formula; system; method; remark; result
bare Si(100), with buckled dimers (p(2×2)); "C atom (bonded to 3 H and N; one of 8 alike) of intact adsorbed Ti(NMe2)4, coverage 0.85 per nm²"; r2SCAN ΔSCF on r2SCAN+rVV10 geometries; "not checked against measurements; partly dissociated, with a bond stretched by over 18%"; "core-level C 1s binding-energy shift (relative to C bonded to 3 H and N in gaseous Ti(NMe2)4, a mean over 8 such atoms) -0.13 eV; initial-state part of the C 1s shift (relative to C bonded to 3 H and N in gaseous Ti(NMe2)4, a mean over 8 such atoms) 1.62 eV; final-state (screening) part of the C 1s shift (relative to C bonded to 3 H and N in gaseous Ti(NMe2)4, a mean over 8 such atoms) -1.75 eV"
hydroxylated anatase TiO₂ (001) facet with 4.7 singly coordinated OH groups per nm²; "C atom (in C4H13N2Si; bonded to 3 H and N; 4.1 Å above the adsorbate-free surface's top heavy atom; one of 3 alike) of the adsorbed product of the step O-H* + SiH(NMe2)3 → O-SiH(NMe2)2* + HNMe2, adsorbate coverage of 0.78 per nm²"; PBEsol ΔSCF on r2SCAN+rVV10 geometries; "not checked against measurements; the real surface's full reconstruction is left out; the product may have lower forms"; core-level C 1s binding-energy shift (relative to C bonded to 3 H and N in gaseous SiH(NMe2)3) 0.28 eV